Relaxed structures from a DFT study of Zr(NMe2)4 adsorbed on Ge(100)-(2×1), with one OH and one H on each dimer, and every OH on the same side of the row

They can include metastable forms and reference structures, such as a clean host or a free molecule. Learned potentials proposed many of the starting structures, and made any amorphous part.

A slab (C8Ge56H48N4O4Zr), relaxed in r2SCAN+rVV10 with the first 32 atoms held:
121
Lattice="11.3135 0 0 0 11.3135 0 0 0 35" pbc="T T F"
H 3.679 0.85 5.012
H 9.329 0.845 5
H 4.81 1.982 5.005
H 10.466 1.981 5.005
H 0.845 3.673 5
H 6.507 3.678 5.011
H 1.98 4.81 5.005
H 7.639 4.811 5.005
H 3.673 6.502 5
H 9.335 6.507 5.012
H 4.809 7.638 5.005
H 10.467 7.639 5.005
H 0.85 9.335 5.012
H 6.502 9.33 5
H 1.982 10.467 5.005
H 7.637 10.466 5.005
Ge 2.828 0 5.94
Ge 8.485 0 5.94
Ge 0 2.828 5.94
Ge 5.657 2.828 5.94
Ge 2.828 5.657 5.94
Ge 8.485 5.657 5.94
Ge 0 8.485 5.94
Ge 5.657 8.485 5.94
Ge 1.414 1.414 7.354
Ge 7.071 1.414 7.354
Ge 4.243 4.243 7.354
Ge 9.899 4.243 7.354
Ge 1.414 7.071 7.354
Ge 7.071 7.071 7.354
Ge 4.243 9.899 7.354
Ge 9.899 9.899 7.354
Ge 11.293 0.02 8.759
Ge 8.501 2.809 8.765
Ge 2.809 2.85 8.757
Ge 0.023 5.638 8.758
Ge 5.636 5.677 8.761
Ge 2.848 8.463 8.763
Ge 8.464 8.505 8.758
Ge 5.678 11.295 8.759
Ge 4.247 1.422 10.09
Ge 7.066 4.246 10.101
Ge 9.904 7.074 10.087
Ge 1.411 9.898 10.094
Ge 9.895 1.407 10.248
Ge 1.42 4.246 10.245
Ge 7.068 9.895 10.245
Ge 4.244 7.067 10.253
Ge 2.845 11.305 11.449
Ge 5.651 2.83 11.476
Ge 8.496 5.658 11.454
Ge 11.31 8.486 11.466
Ge 0.002 2.83 11.687
Ge 2.832 5.653 11.714
Ge 5.663 8.478 11.705
Ge 8.482 11.3 11.704
Ge 1.49 1.343 12.975
Ge 6.999 1.472 13.004
Ge 4.318 4.179 13.046
Ge 9.836 4.308 12.994
Ge 7.164 7.005 13.004
Ge 1.338 7.14 13.007
Ge 9.948 9.809 13.025
Ge 4.176 9.965 13.009
Ge 3.366 2.269 14.249
Ge 2.297 9.015 14.25
Ge 0.532 10.794 14.221
Ge 5.151 0.5 14.278
Ge 7.993 3.316 14.252
Ge 6.247 5.114 14.251
Ge 10.799 6.16 14.258
Ge 9.018 7.943 14.321
H 5.509 0.145 15.732
H 8.35 2.946 15.703
H 11.214 5.74 15.673
H 2.642 8.699 15.712
H 3.376 6.087 15.81
O 0.198 0.076 15.893
O 2.898 2.723 15.946
O 5.921 5.577 15.913
O 8.645 8.509 15.959
H 2.209 2.127 16.264
H 10.867 10.825 16.337
H 1.858 5.604 16.602
H 8.29 7.805 16.591
H 5.295 8.55 16.645
C 2.869 5.99 16.772
H 8.719 5.066 16.946
H 3.677 4.202 17.188
H 2.799 6.978 17.23
H 9.959 6.233 17.424
N 3.649 5.112 17.65
C 9.016 5.762 17.739
C 5.053 8.857 17.671
H 4.04 9.288 17.652
H 5.556 2.921 17.768
Zr 5.958 5.995 17.841
H 5.751 9.668 17.933
N 7.979 6.752 17.976
H 9.237 5.163 18.637
N 5.158 7.739 18.582
H 9.36 8.216 18.638
H 6.906 2.412 18.789
C 5.983 3.011 18.772
H 1.947 4.555 18.809
C 2.966 4.941 18.937
C 8.436 7.715 18.965
N 6.233 4.393 19.108
H 7.677 8.481 19.126
H 2.906 5.91 19.437
H 5.279 2.533 19.474
H 3.538 4.261 19.567
H 8.659 7.242 19.936
C 4.862 8.104 19.945
H 3.827 8.462 20.059
H 5.521 8.909 20.308
C 6.831 4.545 20.413
H 7.774 3.985 20.506
H 7.056 5.597 20.616
H 4.988 7.246 20.612
H 6.164 4.189 21.215

The free adsorbate (C8H24N4Zr), relaxed in r2SCAN+rVV10:
37
C8H24N4Zr
Zr 0.026 0.05 -0.007
C -2.314 -1.74 0.802
N -1.874 -0.756 -0.162
C -2.907 -0.444 -1.121
H -3.212 -1.409 1.347
H -2.561 -2.702 0.326
H -1.534 -1.931 1.547
H -3.214 -1.331 -1.697
H -2.562 0.31 -1.833
H -3.812 -0.048 -0.634
C 1.434 -0.056 2.888
N 0.419 0.408 1.975
C -0.584 1.225 2.628
H 1.006 -0.657 3.706
H 2.162 -0.674 2.36
H 1.974 0.781 3.356
H -1.355 1.54 1.913
H -0.152 2.138 3.063
H -1.097 0.684 3.438
C 1.255 -2.749 -0.559
N 1.425 -1.317 -0.654
C 2.636 -0.964 -1.363
H 0.328 -2.996 -0.033
H 2.084 -3.221 -0.011
H 1.208 -3.225 -1.55
H 2.735 0.122 -1.439
H 3.531 -1.345 -0.85
H 2.649 -1.375 -2.384
C 0.062 1.573 -2.512
N 0.192 1.788 -1.086
C 0.441 3.168 -0.75
H -0.095 0.507 -2.732
H -0.79 2.121 -2.942
H 0.965 1.88 -3.061
H 0.54 3.281 0.331
H 1.367 3.539 -1.213
H -0.374 3.825 -1.087
